First-principles data

r²SCAN molecular dynamics predicts that the recoil ejection of GaF from the surface of F/H-terminated GaN(10-10) surface, with one F atop every topmost Ga and one H atop every topmost N (11.17 eV of recoil energy imparted along the outward normal to the entire GaF moiety, attached via 3 Ga–N bonds with its Ga lying 1.60 Å beneath the topmost atom, 0.99 nm² simulation cell, 0 K, single run) has a magnetisation integrated within the GaF group's atomic spheres at t = 155.8 fs of 0.01 Bohr magnetons.